Computed values

Calculations on Ca3STe2(10-10) surface in P6_3/mmc, No. 194 (slab thickness = 3.7 Å) with HSE06 hybrid DFT yield a calculated direct band gap of 1.416 eV.